Simulation summary

transition-state theory on optB88-vdW//r2SCAN+rVV10 (no better than guessing on published processes) gives the initial uptake of Ge2H6 with no inhibitor on bare Si0.5Ge0.5(100), with buckled dimers (p(2×2)) versus amorphous SiO2 with 4.1 OH per nm² (precursor at 10 Pa) (remark: r2SCAN+rVV10 missed its lab check on sticking probabilities; first steps on ideal surfaces, not a film's selectivity; one patch of a glass that a learned potential made; the limits are for a further step that takes 1 s or no time; the slab has a lower form; this approach missed its lab check on selectivity; uptake on bare SiGe may be too low) a lower limit of log10 of the uptake-rate selectivity for bare SiGe over SiO2 at 400 °C of 8.2, a lower limit of log10 of the uptake-rate selectivity for bare SiGe over SiO2 at 500 °C of 5.5, a lower limit of log10 of the uptake-rate selectivity for bare SiGe over SiO2 at 600 °C of 4.5, an upper bound on log10 of the uptake rate ratio of bare SiGe to SiO2 at 400 °C of 9.7, an upper bound on log10 of the uptake rate ratio of bare SiGe to SiO2 at 500 °C of 8.4 and an upper bound on log10 of the uptake rate ratio of bare SiGe to SiO2 at 600 °C of 7.4.